WC run on A-lanthanum oxide, applied [0001]–[1-100] shear of +3.6% (remark: doubtful) finished: mean electron mass = 1.36 m_e
r2SCAN meta-GGA run on Mg2GeS4 (space group No. 164), keeping the Mg2SiS4 lattice finished: mean distance to the nearest neighbour = 2.302 Å, mean distance from the Ge site to its 4 nearest neighbours = 2.217 Å
BLYP run on Sc4Ag2InAl (space group No. 166) finished: density of states within about 0.2 eV of the Fermi level = 0.861 states/eV per atom
PET-OMAD-S (machine-learned potential) run on ZrPt7 (space group No. 225) finished: lowest optical phonon at the zone centre (negative if imaginary) = 83.46 cm⁻¹
PET-OMAD-S (machine-learned potential) run on Au2In2Sn (space group P3m1) finished: energy of formation = -0.06 eV/atom
HSE06 hybrid DFT run on Na2BaSrB2O6 (space group No. 8), under biaxial strain of +2% in the (100) plane, other dimensions fixed finished: calculated band gap = 5.24 eV
r2SCAN meta-GGA run on Hf3Sn2O10 (space group No. 166) finished: mean electron mass = 0.50 m_e
r2SCAN meta-GGA run on VWMoMn (space group No. 131) finished: volume = 13.9 Å³/atom